Computed values

| Formula | Case | Functional | Remark | Energy of the reversed state relative to the start, with the dopants left in place [meV per formula unit] | Spontaneous polarization (half the charge switched along c) [μC/cm²] |
|---|---|---|---|---|---|
| polar orthorhombic HfO2 with Ti substituting for 12.5% of the cations | biaxially strained (0%) (001) film, single Hf28Ti4O64 SQS, coherent polarization reversal through the tetragonal structure | DFT-r2SCAN | not checked against measurements | 3.6 | 50.6 |
| polar orthorhombic Hf0.5Zr0.5O2 with Ce substituting for 12.5% of the cations | biaxially strained (+2%) (001) film, single Hf14Zr14Ce4O64 SQS, coherent polarization reversal through the tetragonal structure | DFT-PBEsol | not checked against measurements | 2.8 | 41.7 |
| polar orthorhombic (Pca21) HfO2 with C on 3.12% of the anion sites and compensating vacancies on 3.12% of the O sites | stress-free, Hf32C2O60 cell, uniform polarization reversal with the polar and spacer layers swapping roles | DFT (LDA) | not checked against measurements; an electronic state is unsure | 42.5 | 48.4 |
| polar orthorhombic ZrO2 (Pca2₁) with N on 3.12% of anion sites, charge-compensated by vacancies on 1.56% of O sites | (111) film at +2% biaxial strain (Zr32O61N2 cell), homogeneous polar-to-reversed-polar path via tetragonal symmetry | DFT-PBEsol | not checked against measurements; the tetragonal structure is distorted | 5.8 | 44.3 |
| polar orthorhombic (Pca21) Hf0.75Zr0.25O2 with Si on 3.12% of the cation sites | stress-free, one quasi-random Hf23Zr8SiO64 cell, uniform polarization reversal with the polar and spacer layers swapping roles | r2SCAN+rVV10 | not checked against measurements | -1.4 | 48.7 |
| Y-doped polar orthorhombic HfO2 (Pca2₁) with Y on 6.25% of cation sites and charge-compensating vacancies on 1.56% of O sites | (111) epitaxial film, biaxial strain of +2%, alloy modelled by one Hf30Y2O63 SQS, spatially uniform switching where the spacer layers turn polar and the polar layers turn into spacers | DFT (LDA) | not checked against measurements | 12.0 | 45.8 |
| polar orthorhombic HfO2 (Pca2₁) with C on 1.56% of anion sites, charge-compensated by vacancies on 1.56% of O sites | unclamped Hf32CO62 supercell, homogeneous polarization inversion that interconverts the polar and nonpolar layers | DFT (LDA) | not checked against measurements | 15.0 | 52.2 |
| Sc,P-codoped polar orthorhombic HfO2 (Pca2₁) with 6.25% Sc and 6.25% P on the cation sites | zero stress, single Hf28Sc2P2O64 SQS, homogeneous polarization switching via the tetragonal phase | r2SCAN+rVV10 | not checked against measurements; the tetragonal structure is distorted | 24.6 | 40.0 |
| Y,V-codoped polar orthorhombic HfO2 (Pca2₁) with 9.38% Y and 9.38% V on the cation sites | unstressed, a single quasi-random Hf26Y3V3O64 supercell, uniform P reversal in which polar and spacer layers trade places | DFT (LDA) | not checked against measurements | 8.2 | 51.2 |
| Ba,W-codoped polar orthorhombic ZrO2 (Pca2₁) with 6.25% Ba and 6.25% W on the cation sites | zero stress, single Zr28Ba2W2O64 SQS, homogeneous polarization switching via the tetragonal phase | r2SCAN+rVV10 | not checked against measurements; the tetragonal structure is distorted | -17.4 | 39.6 |